Relaxed structures from a DFT study of an O vacancy near the interface of SiO2 on the polar faces of 4H-SiC (model 3)

They can include metastable forms and reference structures, such as a clean host or a free molecule. Learned potentials proposed many of the starting structures, and made any amorphous part.

A periodic cell (C91H8O61Si119), relaxed in HSE06:
279
Lattice="11.0972 0 0 -0.4268 11.089 0 -0.2774 0.1456 26.3739" pbc="T T T"
C 4.079 4.501 0.599
C 3.24 7.495 0.569
C 7.978 0.805 0.694
C 4.982 1.539 0.684
C 1.895 2.189 0.721
C 10.08 3.022 0.74
C 7.092 3.775 0.683
C 1.111 5.231 0.743
C 5.476 9.653 0.659
C 2.332 10.419 0.748
C 11.062 0.063 0.764
C 9.252 5.977 0.799
C 6.274 6.718 0.759
C 0.281 8.179 0.794
C 8.467 8.984 0.849
Si 3.66 2.756 1.218
Si 4.128 10.889 1.228
Si 9.717 1.276 1.294
Si 6.685 2.039 1.316
Si 0.681 3.506 1.335
Si 8.805 4.252 1.33
Si 5.806 4.99 1.303
Si 2.826 5.75 1.254
Si 4.975 7.952 1.291
Si 1.983 8.67 1.341
Si -0.148 6.463 1.371
Si 7.987 7.21 1.362
Si 10.182 9.454 1.428
Si 7.13 10.194 1.375
Si 1.57 0.548 1.579
C 3.681 2.767 3.149
C 9.688 1.283 3.209
C 6.685 2.03 3.199
C 0.71 3.504 3.225
C 8.817 4.243 3.22
C 5.821 4.987 3.191
C 2.85 5.739 3.166
C 7.979 7.219 3.24
C 4.974 7.948 3.188
C 2.005 8.677 3.234
C 7.127 10.168 3.242
C 4.122 10.891 3.16
C -0.134 6.465 3.251
C 10.143 9.431 3.297
C 1.579 0.547 3.38
Si 6.257 0.302 3.832
Si 8.4 2.515 3.838
Si 5.395 3.262 3.811
Si 2.423 4.008 3.817
Si 7.539 5.479 3.839
Si 4.548 6.223 3.822
Si 6.687 8.437 3.847
Si 3.707 9.176 3.841
Si 3.305 1.051 3.862
Si 0.279 1.795 3.895
Si 10.531 4.74 3.858
Si 1.578 6.953 3.856
Si 9.692 7.7 3.882
Si 0.738 9.894 3.933
Si 8.843 10.658 3.875
C 6.269 0.296 5.727
C 8.408 2.514 5.733
C 5.412 3.259 5.71
C 2.436 4.004 5.721
C 10.546 4.741 5.75
C 7.55 5.477 5.732
C 4.56 6.221 5.719
C 6.693 8.43 5.738
C 3.713 9.177 5.739
C 3.302 1.047 5.753
C 0.296 1.788 5.776
C 1.586 6.957 5.75
C 9.693 7.697 5.768
C 0.737 9.905 5.807
C 8.84 10.649 5.763
Si 6.694 2.023 6.34
Si 5.838 4.986 6.341
Si 1.588 0.555 6.394
Si 9.688 1.286 6.376
Si 3.714 2.775 6.356
Si 0.734 3.515 6.375
Si 8.838 4.245 6.351
Si 2.862 5.724 6.364
Si -0.119 6.467 6.381
Si 7.982 7.202 6.363
Si 4.987 7.94 6.361
Si 2.017 8.673 6.399
Si 10.12 9.418 6.405
Si 7.127 10.151 6.363
Si 4.143 10.896 6.371
C 6.701 2.017 8.222
C 3.715 2.771 8.239
C 8.854 4.248 8.231
C 5.844 4.985 8.226
C 7.996 7.203 8.244
C 7.137 10.14 8.249
C 1.589 0.553 8.289
C 9.699 1.28 8.25
C 0.745 3.513 8.264
C 2.865 5.724 8.255
C -0.106 6.475 8.27
C 4.99 7.934 8.25
C 2.019 8.675 8.289
C 10.129 9.42 8.295
C 4.144 10.891 8.254
Si 7.139 3.752 8.824
Si 10.974 0.058 8.922
Si 7.992 0.781 8.852
Si 4.986 1.535 8.862
Si 2.024 2.282 8.91
Si 10.131 3.002 8.865
Si 4.135 4.487 8.876
Si 1.165 5.238 8.903
Si 9.284 5.979 8.871
Si 6.29 6.712 8.857
Si 3.29 7.437 8.914
Si 0.314 8.196 8.938
Si 8.427 8.916 8.912
Si 5.427 9.657 8.877
Si 2.442 10.401 8.91
C 7.993 0.766 10.723
C 4.983 1.532 10.745
C 10.139 2.99 10.743
C 7.152 3.751 10.686
C 6.307 6.713 10.733
C 10.974 0.064 10.832
C 2.035 2.287 10.817
C 4.134 4.486 10.768
C 1.167 5.24 10.802
C 9.31 5.982 10.754
C 3.288 7.43 10.823
C 8.446 8.904 10.825
C 5.432 9.647 10.762
C 2.448 10.404 10.806
C 0.328 8.209 10.857
Si 6.712 2.018 11.27
Si 8.872 4.245 11.296
Si 5.865 4.982 11.288
Si 1.598 0.558 11.43
Si 9.657 1.291 11.417
Si 0.729 3.514 11.4
Si 8.015 7.156 11.422
Si 5.014 7.915 11.381
Si 7.145 10.137 11.378
Si 4.166 10.889 11.389
Si 3.752 2.777 11.458
Si 2.864 5.699 11.466
Si -0.094 6.477 11.454
Si 2.042 8.695 11.487
Si 10.142 9.437 11.505
C 6.712 1.995 13.078
C 8.908 4.256 13.118
C 5.855 4.985 13.101
C 1.605 0.59 13.312
C 9.606 1.301 13.342
C 0.705 3.519 13.28
C 8.027 7.104 13.344
C 5.027 7.876 13.255
C 7.139 10.109 13.254
C 4.196 10.883 13.277
C 3.793 2.783 13.435
C 2.865 5.673 13.425
C -0.06 6.49 13.373
C 2.084 8.722 13.424
C 10.157 9.461 13.464
Si 6.333 0.337 13.779
Si 0.236 1.796 13.828
Si 8.279 2.657 13.84
Si 6.742 8.348 13.825
Si 3.361 1.026 13.907
Si 5.649 3.302 13.868
Si 10.514 4.764 13.878
Si 7.534 5.264 13.858
Si 4.636 6.131 13.853
Si 2.386 3.911 14.026
Si 1.655 6.994 14.029
Si 9.713 7.684 13.998
Si 3.861 9.158 13.959
Si 8.78 10.658 13.985
Si 0.811 9.995 14.06
C 7.162 3.731 15.081
O 6.499 0.576 15.395
O 0.091 1.861 15.44
O 6.722 8.239 15.448
O 3.427 0.852 15.53
O 10.224 4.841 15.512
O 4.874 5.907 15.461
H 9.692 7.654 15.48
O 4.247 9.128 15.589
O 8.479 10.656 15.62
O 2.047 3.628 15.657
O 1.798 7.176 15.667
O 1.031 10.246 15.705
H 7.167 3.724 16.165
Si 1.014 2.641 16.503
Si 5.572 8.722 16.477
Si 7.147 11.085 16.459
Si 2.411 0.172 16.586
Si 10.541 4.885 17.095
Si 4.758 6.005 17.062
Si 1.909 6.734 17.22
O 1.705 1.445 17.324
O 6.315 9.931 17.259
O 8.004 1.125 17.516
O 0.004 3.421 17.496
O 0.638 5.846 17.501
O 3.223 5.85 17.483
O 5.256 7.496 17.483
O 5.567 4.816 17.785
O 2.753 10.553 17.805
O 9.367 5.503 18.027
O 1.877 7.839 18.401
Si 7.727 1.605 19.015
O 7.156 3.123 19.015
Si 5.838 4.053 19.188
Si 9.666 6.289 19.441
O 10.565 7.653 19.406
Si 2.645 10.53 19.419
O 4.586 3.131 19.637
O 6.632 0.646 19.735
Si 0.966 8.216 19.699
O 1.222 9.825 19.827
O 9.106 1.486 19.875
O 3.891 9.601 19.896
O 8.221 6.741 19.976
O 3.159 0.921 20.087
O 6.096 5.186 20.306
O 10.408 5.2 20.393
O 5.902 7.837 20.497
Si 3.954 2.16 20.779
Si 6.831 6.546 20.76
Si 4.815 8.911 21.027
O 1.398 7.617 21.149
Si 6.375 0.556 21.341
Si 9.172 1.618 21.49
O 5.136 1.529 21.697
O 3.018 3.042 21.754
O 9.428 3.167 21.816
Si 10.374 4.468 21.831
O 5.622 10.118 21.76
O 7.727 1.107 22.046
O 3.843 8.113 22.027
O 2.811 5.687 22.086
O 10.326 0.759 22.253
O 7.179 6.372 22.332
Si 2.498 7.266 22.282
O 0.736 4.09 22.38
Si 2.33 4.232 22.6
O 9.68 5.484 22.859
Si 8.283 5.998 23.437
O 9.026 9.704 23.422
Si 9.715 11.161 23.721
O 2.039 7.609 23.835
O 2.697 4.179 24.193
O 8.708 7.304 24.263
Si 8.161 8.783 24.441
O 7.714 4.977 24.525
O 6.544 8.714 24.482
O 9.032 0.872 24.574
O 5.253 4.117 24.617
O 7.156 2.469 24.665
O 4.007 9.088 24.668
O 5.934 11.151 24.681
O 4.069 6.394 24.756
Si 3.178 7.731 25.037
Si 3.893 4.815 25.107
Si 7.564 1.031 25.221
Si 6.735 3.903 25.205
Si 5.416 9.69 25.177
Si 0.65 0.418 25.505
O 1.266 1.978 25.699
O 1.592 10.559 25.714
O 8.573 9.403 25.86
H 4.728 1.686 25.96
H 9.832 3.185 26.017
H 0.775 5.37 26.019
H 6.032 6.864 26.038
H 9.003 6.14 26.085
H -0.013 8.335 26.073

A periodic cell (C182H16O123Si238, charge +2), relaxed in HSE06:
559
Lattice="10.6704 11.089 0 -11.524 11.089 0 -0.2774 0.1456 26.3739" pbc="T T T"
C 4.106 4.489 0.619
C 3.269 7.476 0.574
C 3.692 15.601 0.603
C 2.825 18.587 0.599
C -0.979 3.016 0.739
C 1.141 5.222 0.749
C 5.495 9.642 0.676
C -5.614 9.658 0.701
C -3.504 11.881 0.701
C 7.592 11.879 0.676
C -6.511 12.614 0.718
C 4.591 12.628 0.693
C -1.408 14.116 0.747
C -4.405 14.846 0.69
C 6.705 14.861 0.685
C 0.022 0.059 0.759
C 1.944 2.186 0.76
C -1.815 5.972 0.795
C -4.804 6.715 0.773
C 6.301 6.707 0.77
C 0.314 8.174 0.766
C -2.609 8.983 0.776
C 8.501 8.979 0.817
C -8.706 10.418 0.846
C 2.382 10.424 0.779
C -0.439 11.167 0.772
C 1.526 13.313 0.783
C 0.716 16.318 0.755
C -2.241 17.063 0.796
C -0.108 19.268 0.803
Si 3.305 13.869 1.248
Si -2.255 4.245 1.335
Si 2.852 5.735 1.273
Si -3.087 7.202 1.35
Si -6.108 7.943 1.317
Si 5.002 7.938 1.308
Si 2.014 8.647 1.335
Si -6.939 10.892 1.31
Si 4.19 10.893 1.257
Si -1.799 12.397 1.323
Si 9.332 12.358 1.286
Si -4.817 13.125 1.339
Si 6.308 13.123 1.315
Si -7.829 13.84 1.259
Si -2.698 15.348 1.338
Si -5.694 16.072 1.317
Si 5.419 16.076 1.317
Si 2.428 16.842 1.274
Si 0.714 3.499 1.35
Si -0.119 6.451 1.37
Si -0.899 9.418 1.398
Si -3.942 10.175 1.381
Si 7.167 10.185 1.369
Si 0.275 14.619 1.374
Si -0.547 17.556 1.381
Si -3.509 18.299 1.359
Si 1.582 19.758 1.393
Si -1.31 20.541 1.419
Si -9.918 11.639 1.636
Si 1.22 11.652 1.674
C 0.736 3.503 3.236
C -2.252 4.242 3.222
C 2.874 5.734 3.177
C -0.108 6.466 3.247
C -3.093 7.222 3.228
C -6.102 7.946 3.205
C 4.996 7.943 3.197
C 2.028 8.679 3.225
C -3.942 10.163 3.241
C 7.154 10.164 3.237
C -6.944 10.892 3.212
C 4.148 10.892 3.173
C -1.807 12.372 3.216
C 9.29 12.369 3.204
C -4.81 13.112 3.212
C 6.289 13.115 3.198
C -7.815 13.852 3.176
C 3.284 13.858 3.165
C 0.307 14.596 3.247
C -2.684 15.332 3.224
C -5.678 16.07 3.2
C 5.422 16.073 3.199
C 2.447 16.825 3.18
C -3.519 18.308 3.238
C -0.936 9.433 3.265
C -0.537 17.553 3.258
C 1.599 19.76 3.271
C -1.359 20.519 3.291
C -9.923 11.636 3.422
C 1.173 11.638 3.43
Si 2.445 4.005 3.836
Si -3.53 5.477 3.842
Si 4.571 6.218 3.836
Si 5.866 11.39 3.841
Si 8.004 13.601 3.842
Si -6.104 14.349 3.832
Si 5.006 14.35 3.826
Si 2.024 15.102 3.839
Si -3.963 16.572 3.847
Si 4.146 17.308 3.839
Si 0.298 1.797 3.915
Si -0.541 4.739 3.866
Si 1.601 6.949 3.862
Si -1.385 7.694 3.879
Si -4.388 8.432 3.856
Si 6.712 8.436 3.852
Si -7.37 9.172 3.874
Si 3.732 9.172 3.851
Si 0.754 9.876 3.943
Si -2.235 10.653 3.88
Si 8.868 10.657 3.879
Si -5.239 11.388 3.858
Si -8.196 12.141 3.9
Si 2.922 12.146 3.894
Si -0.134 12.899 3.927
Si -3.105 13.611 3.854
Si -0.976 15.838 3.876
Si 1.172 18.039 3.88
Si -1.81 18.792 3.888
Si 0.327 20.98 3.957
C 2.454 4.005 5.733
C -3.527 5.479 5.732
C 4.578 6.22 5.726
C -4.384 8.43 5.741
C 6.712 8.431 5.74
C 3.729 9.178 5.743
C -5.231 11.384 5.743
C 5.862 11.385 5.731
C -3.095 13.604 5.74
C 8.001 13.604 5.735
C -6.091 14.348 5.723
C 5.007 14.348 5.718
C 2.028 15.093 5.734
C -3.955 16.568 5.736
C 4.152 17.308 5.729
C 0.311 1.792 5.789
C -0.532 4.745 5.753
C 1.605 6.959 5.751
C -1.385 7.701 5.762
C -7.366 9.176 5.761
C 0.752 9.902 5.807
C -2.235 10.649 5.761
C 8.859 10.651 5.765
C -8.204 12.137 5.778
C 2.895 12.137 5.768
C -0.114 12.88 5.79
C -0.961 15.833 5.759
C 1.177 18.042 5.766
C -1.813 18.788 5.772
C 0.325 20.993 5.824
Si 6.29 13.112 6.349
Si 0.75 3.517 6.388
Si -2.24 4.246 6.358
Si 2.88 5.725 6.374
Si -0.101 6.469 6.386
Si -3.097 7.202 6.368
Si -6.092 7.938 6.375
Si 5.006 7.939 6.369
Si 2.036 8.671 6.407
Si -0.962 9.416 6.413
Si -3.95 10.149 6.373
Si 7.148 10.151 6.37
Si -6.935 10.896 6.389
Si 4.166 10.894 6.382
Si -9.922 11.645 6.411
Si 1.178 11.643 6.407
Si -1.82 12.376 6.389
Si 9.278 12.376 6.387
Si -4.81 13.113 6.355
Si -7.792 13.866 6.374
Si 3.309 13.868 6.372
Si 0.325 14.61 6.392
Si -2.669 15.337 6.363
Si -5.667 16.076 6.352
Si 5.432 16.076 6.351
Si 2.454 16.815 6.38
Si -0.53 17.559 6.395
Si -3.524 18.293 6.371
Si 1.606 19.761 6.416
Si -1.389 20.508 6.418
C -2.229 4.249 8.234
C -3.086 7.204 8.245
C -4.808 13.109 8.23
C 6.289 13.107 8.227
C -7.796 13.864 8.249
C 3.303 13.862 8.247
C -2.656 15.339 8.237
C -5.666 16.076 8.232
C 5.432 16.075 8.232
C -3.515 18.294 8.248
C 0.758 3.515 8.272
C 2.877 5.727 8.26
C -0.093 6.478 8.271
C -6.091 7.934 8.257
C 5.004 7.936 8.253
C 2.032 8.677 8.291
C -0.955 9.421 8.296
C -3.943 10.141 8.254
C 7.151 10.142 8.254
C -6.939 10.893 8.264
C 4.158 10.892 8.258
C -9.924 11.645 8.299
C 1.175 11.644 8.293
C -1.811 12.37 8.256
C 9.285 12.37 8.257
C 0.332 14.604 8.273
C 2.452 16.814 8.264
C -0.52 17.567 8.278
C 1.604 19.765 8.299
C -1.384 20.511 8.303
Si -3.944 3.753 8.831
Si -4.372 14.844 8.832
Si 2.037 2.284 8.92
Si -0.954 3.004 8.873
Si 4.147 4.491 8.885
Si 1.177 5.24 8.91
Si -1.8 5.98 8.877
Si -4.792 6.713 8.864
Si 6.304 6.715 8.864
Si 3.303 7.44 8.919
Si 0.328 8.196 8.942
Si -2.656 8.915 8.916
Si 8.44 8.917 8.92
Si -5.656 9.658 8.882
Si 5.441 9.658 8.882
Si -8.644 10.403 8.917
Si 2.456 10.402 8.916
Si -0.538 11.147 8.929
Si 10.558 11.148 8.933
Si -3.519 11.872 8.859
Si 7.578 11.871 8.86
Si -6.526 12.627 8.87
Si 4.574 12.625 8.87
Si 1.611 13.373 8.919
Si -1.381 14.094 8.873
Si 3.723 15.579 8.887
Si 0.751 16.331 8.914
Si -2.228 17.071 8.88
Si 2.876 18.529 8.923
Si -0.101 19.287 8.948
C -0.95 2.992 10.748
C -3.937 3.754 10.691
C -4.78 6.715 10.737
C -3.522 11.858 10.725
C 7.574 11.858 10.729
C -6.533 12.625 10.748
C 4.564 12.623 10.75
C -1.376 14.082 10.747
C -4.362 14.845 10.691
C -5.208 17.806 10.737
C -0.116 0.067 10.839
C 4.142 4.491 10.773
C 1.174 5.243 10.806
C -1.779 5.984 10.758
C 3.296 7.434 10.825
C -2.642 8.904 10.824
C -5.656 9.65 10.761
C 5.44 9.65 10.764
C -8.644 10.407 10.807
C 2.453 10.407 10.807
C -0.542 11.155 10.834
C -9.48 13.379 10.823
C 1.617 13.379 10.822
C 3.716 15.578 10.775
C 0.748 16.333 10.808
C -2.207 17.074 10.759
C 2.87 18.523 10.828
C -3.069 19.995 10.829
C 0.337 8.211 10.858
C -0.091 19.301 10.863
Si -2.217 4.247 11.301
Si -5.224 4.986 11.296
Si -4.804 13.112 11.269
Si 6.293 13.11 11.275
Si -2.643 15.338 11.302
Si -5.652 16.076 11.293
Si 0.737 3.517 11.406
Si -3.074 7.158 11.428
Si -6.074 7.919 11.382
Si 5.021 7.919 11.383
Si -3.943 10.138 11.373
Si 7.153 10.139 11.38
Si -6.928 10.892 11.382
Si 4.17 10.892 11.389
Si -9.919 11.65 11.435
Si 1.178 11.65 11.434
Si -1.859 12.383 11.418
Si 9.237 12.383 11.424
Si 0.311 14.608 11.406
Si -3.502 18.249 11.428
Si 2.87 5.704 11.469
Si -0.087 6.48 11.457
Si -9.048 8.699 11.489
Si 2.049 8.698 11.489
Si -0.948 9.438 11.505
Si -7.764 13.871 11.462
Si 3.333 13.869 11.465
Si 2.444 16.793 11.471
Si -0.515 17.57 11.458
Si -1.375 20.529 11.513
C -2.187 4.26 13.121
C -5.241 4.992 13.108
C -4.807 13.09 13.076
C 6.289 13.088 13.082
C -2.611 15.349 13.123
C -5.666 16.08 13.104
C -3.954 10.112 13.243
C 0.71 3.523 13.284
C -6.066 7.886 13.254
C 5.029 7.882 13.255
C 7.142 10.112 13.252
C -6.906 10.886 13.263
C 4.192 10.886 13.272
C -9.914 11.684 13.317
C 1.179 11.685 13.315
C -1.914 12.396 13.341
C 9.184 12.396 13.349
C 0.283 14.616 13.285
C -3.495 18.198 13.35
C 2.866 5.679 13.425
C -0.059 6.493 13.375
C -3.068 7.109 13.351
C -9.012 8.728 13.424
C 2.083 8.726 13.426
C -7.725 13.877 13.437
C 3.369 13.876 13.443
C 2.439 16.771 13.428
C -0.487 17.585 13.374
C -0.94 9.464 13.46
C -1.363 20.556 13.473
Si -5.198 11.425 13.745
Si 0.241 1.8 13.834
Si -2.815 2.661 13.845
Si 4.635 6.139 13.848
Si -4.353 8.356 13.825
Si 6.743 8.353 13.827
Si 5.901 11.425 13.766
Si -0.189 12.893 13.831
Si -3.241 13.749 13.839
Si 4.208 17.233 13.849
Si -0.581 4.766 13.877
Si -3.56 5.268 13.864
Si -8.159 12.121 13.906
Si 2.934 12.118 13.911
Si -5.874 14.395 13.868
Si 5.224 14.395 13.874
Si -1.007 15.86 13.881
Si -3.987 16.359 13.86
Si 2.391 3.917 14.028
Si 1.655 6.999 14.03
Si -1.381 7.688 14.001
Si -7.237 9.165 13.953
Si 3.859 9.163 13.957
Si -2.315 10.663 13.97
Si 8.78 10.663 13.987
Si 1.963 15.009 14.03
Si 1.224 18.092 14.024
Si -1.809 18.779 14.004
Si -10.282 10.001 14.067
Si 0.807 9.999 14.056
C -3.934 3.736 15.086
C -4.361 14.823 15.08
O 0.106 1.86 15.446
O -5.074 11.638 15.363
O 6.036 11.644 15.381
O -0.347 12.976 15.443
O -0.875 4.839 15.509
O 4.862 5.919 15.459
O -6.237 5.951 15.46
H -1.4 7.663 15.483
O 6.714 8.243 15.451
O -4.38 8.269 15.451
O -8.087 11.95 15.53
O 2.988 11.939 15.535
O -1.301 15.948 15.519
H -1.83 18.747 15.485
O -6.861 9.144 15.586
O 4.237 9.132 15.588
O -2.629 10.667 15.608
O 8.466 10.662 15.619
O 2.055 3.637 15.661
O 1.79 7.184 15.67
O -10.052 10.252 15.715
O 1.004 10.255 15.703
O 1.62 14.735 15.663
O 1.336 18.288 15.664
H -3.928 3.73 16.17
H -4.357 14.821 16.164
Si -3.982 11.083 16.403
Si 7.121 11.083 16.438
Si 1.025 2.648 16.506
Si -5.537 8.745 16.473
Si 5.562 8.729 16.474
Si 0.583 13.751 16.503
Si -9.102 11.274 16.588
Si 1.958 11.267 16.581
Si -0.563 4.882 17.09
Si 4.735 6.026 17.052
Si -0.991 15.999 17.1
Si 4.295 17.143 17.054
Si 1.89 6.741 17.222
Si 1.45 17.865 17.216
O 6.307 9.934 17.262
O -4.787 9.956 17.263
O -9.802 12.546 17.334
O 1.261 12.546 17.323
O -3.601 12.295 17.397
O 0.015 3.428 17.499
O 0.613 5.864 17.504
O 3.206 5.859 17.489
O -5.861 7.534 17.493
O 5.24 7.508 17.486
O 7.512 12.253 17.46
O -0.42 14.537 17.506
O 0.182 16.979 17.525
O 2.763 16.986 17.481
O 2.7 10.545 17.808
O -8.322 10.581 17.817
O -5.972 15.923 17.773
O 5.082 15.949 17.779
O -1.748 5.489 18.02
O -2.169 16.605 18.047
O 1.855 7.838 18.415
O 1.428 18.975 18.397
Si 7.191 12.736 18.941
Si -3.834 12.757 18.884
O 6.607 14.239 18.955
O -4.38 14.258 19.027
Si -5.708 15.197 19.181
Si 5.306 15.164 19.165
Si -1.441 6.259 19.434
O -0.564 7.639 19.432
Si -8.415 10.529 19.424
Si 2.574 10.536 19.417
Si -1.863 17.426 19.437
O -0.972 18.793 19.418
O -2.387 12.608 19.65
O -6.931 14.244 19.645
O 4.041 14.248 19.599
Si 0.94 8.199 19.71
O -4.817 11.747 19.698
O 6.119 11.76 19.68
Si 0.536 19.339 19.707
O 1.162 9.814 19.84
O 8.574 12.702 19.782
O -7.162 9.58 19.87
O 3.831 9.636 19.919
O -9.836 9.85 19.864
O -2.891 6.669 20.002
O -3.304 17.854 20
O -8.25 11.986 20.145
O 2.608 12.031 20.066
O -5.084 5.17 20.319
O -5.441 16.319 20.299
O -0.66 5.171 20.36
O -1.094 16.348 20.401
O 5.884 7.887 20.471
O -5.18 7.804 20.567
Si 3.421 13.268 20.735
Si -4.278 6.479 20.786
Si -7.514 13.27 20.801
Si -4.715 17.69 20.751
Si -6.286 8.877 21.024
Si 4.787 8.946 21.02
O 1.395 7.603 21.161
Si -2.14 12.708 21.2
O 0.964 18.711 21.152
Si -5.151 11.604 21.259
Si 5.859 11.694 21.285
Si 8.624 12.787 21.385
O 4.593 12.625 21.649
O -5.462 10.116 21.734
O 5.591 10.164 21.742
O -6.236 12.694 21.68
O -1.875 14.165 21.696
O 2.5 14.155 21.728
O -1.666 3.192 21.828
Si -0.684 4.466 21.806
O -8.431 14.112 21.814
Si -1.107 15.605 21.817
O 3.843 8.117 22.029
O -1.297 11.587 22.036
O 9.686 11.753 22.014
O -3.611 11.977 21.973
O 7.17 12.347 21.974
O 2.838 5.671 22.079
O -7.279 8.171 22.061
O 2.429 16.819 22.095
O 0.772 4.056 22.345
Si 2.51 7.248 22.277
O -4.408 17.511 22.334
Si 2.056 18.386 22.299
O -3.913 6.257 22.353
O 0.321 15.311 22.466
Si 2.354 4.223 22.611
Si 1.934 15.374 22.613
O -1.336 5.533 22.823
O -1.986 16.443 22.839
Si -2.518 11.084 22.991
O -2.773 9.532 23.104
O 8.753 9.648 23.28
Si -2.763 5.92 23.423
Si -3.323 17.078 23.43
Si 9.491 11.079 23.459
O 2.064 7.557 23.845
O 1.578 18.703 23.85
O -11.237 11.057 24.132
O 2.686 4.185 24.21
O 2.347 15.278 24.19
O -2.81 18.359 24.247
O -2.456 7.258 24.273
Si -3.181 8.652 24.433
O -2.524 11.773 24.425
Si -3.433 19.815 24.427
O -3.219 4.838 24.506
O 8.579 11.939 24.471
O -3.918 16.08 24.522
O -4.767 8.54 24.606
O 6.486 8.591 24.551
O 4.913 15.34 24.61
O 3.986 9.069 24.69
O -7.202 9.166 24.713
O -5.11 11.079 24.677
O 5.965 11.072 24.672
O -4.264 13.527 24.669
O 6.627 13.496 24.686
O -6.301 15.061 24.653
O 4.119 6.348 24.767
O 3.626 17.539 24.774
Si 3.209 7.677 25.039
Si 3.904 4.771 25.126
Si -7.966 7.762 25.064
Si 3.519 15.954 25.11
Si 5.406 9.644 25.198
Si -5.771 9.678 25.238
Si 7.144 12.077 25.198
Si -4.798 14.942 25.22
Si 6.36 14.973 25.206
Si -3.938 12.073 25.256
Si -10.716 11.496 25.584
O 1.357 1.973 25.736
O -2.616 9.404 25.74
O 1.691 10.634 25.677
O 0.909 13.204 25.683
O 8.568 9.393 25.81
O -9.372 10.561 25.814
Si 0.444 11.66 25.797
H -1.221 3.187 26.016
H 0.812 5.354 26.025
H 0.016 8.309 26.043
H -6.792 12.747 25.994
H 4.336 12.774 25.969
H -1.655 14.291 26.025
H 0.378 16.449 26.032
H -2.06 6.122 26.081
H 6.049 6.849 26.051
H -5.078 6.853 26.054
H -2.487 17.229 26.081
H -0.385 19.428 26.081
